Computed values

compound & symmetry & system & functional & remark & ³¹P isotropic hyperfine interaction a_iso [MHz] & ³¹P anisotropic hyperfine coupling constant b (A∥ = a + 2b) [MHz] \\
\hline
zinc-blende GaP & F-43m & Sn on P's site, charge 0, spin 1/2, about C1 symmetry, nucleus: P with 4 Ga at 2.36 to 2.38 Å, 3.82 Å from the atom with the most spin & HSE06 & the isotropic part lacks core polarization & 48.4 & 20.3 \\